Calculations on an O atom (in ClO2W; bonded to W, and to Cu of the surface; one of 2 alike) of reacted WO2Cl2 (split into ClO2W (on Cu) and Cl (on Cu)) on adsorbate-free Cu (111) facet (θ = 1.14 nm⁻²) with r2SCAN+rVV10 (remark: other products may be lower) yield a d(O–W) of 1.74 Å, an O–Cu bond length to the surface of 2.12 Å and a height h above the top non-H atom of the adsorbate-free slab of 2.2 Å.